Computed values

| Compound | Space group | Case | Functional | Bader charge of Nb [e] | Magnetic moment of Nb [μB] | Relaxation volume [Å³] | Shortest Nb-Si distance [Å] | Shortest Nb-Co distance [Å] |
|---|---|---|---|---|---|---|---|---|
| CoSi2 | Fm-3m | Nb on Co's site | r2SCAN meta-GGA | 0.68 | 0 | 12.4 | 2.42 | 3.13 |